Calculated properties

Crystal & Symmetry & System & Theory & Remark & Result & measured \\
\hline
VSiC$_2$ & P6$_3$mc, No. 186 & - & PET-OMat-S (machine-learned potential) & without LO-TO splitting & highest zone-center phonon frequency 753 cm⁻¹ & - \\
WC-type vanadium(III) nitride & - & - & PBEsol & - & formation energy -1.41 eV per atom & VN (cubic, Fm-3m): formation enthalpy -217 kJ/mol \\
VNbO4 & Cmmm & - & PBE+U & - & density of states within about 0.2 eV of the Fermi level 0.334 states/eV per atom; spin polarisation near the Fermi level 75.13 %; largest spin moment on one atom 1.704 μB & - \\
CdZn3O4 & Cm & +2% biaxial strain in the (100) plane, other dimensions held & PBEsol & doubtful: the gap is so narrow that the bands may be inverted & hole mass (harmonic mean over directions) 0.195 m_e & - \\
IrCo$_2$RuSi$_4$ & Pm, No. 6 & - & PBEsol & - & volume 12.5 Å³ per atom & - \\
AuAg$_3$In$_2$ & P-6m2, No. 187 & +2.4% biaxial strain parallel to (0001) & LDA & - & density of states within about 0.2 eV of the Fermi level 0.226 states/eV per atom & - \\
AuSb$_4$ & Ccce, No. 68 & - & r2SCAN & - & volume 27.6 Å³ per atom & - \\
Bi$_2$Te$_2$Se & - & free-standing 2D crystal, ε$_{biax}$ = +0.8% in plane & PBEsol & - & energy relative to the unstrained cell 0.909 meV/atom; mean in-plane stress, positive in tension 0.601 N/m & - \\
Hf5TaN6 & Amm2 & -0.8% biaxial strain in the (001) plane & PBE & - & longest distance from Hf to its first shell of neighbours 2.294 Å; strain normal to the (001) plane 0.440 % & - \\
Mg$_4$CdO$_5$ & I4/mmm, No. 139 & - & PBEsol & - & hole mass (harmonic mean over directions) 0.613 m_e & - \\
HfZrCrN$_3$ & P3m1, No. 156 & +1.5% strain along the [1-100] axis, no transverse cell relaxation & PBEsol & - & net magnetic moment 0.00 μB per atom & - \\
MoReS$_3$Se & P3m1, No. 156 & - & optB88-vdW & - & density of states within about 0.2 eV of the Fermi level 0.412 states/eV per atom & - \\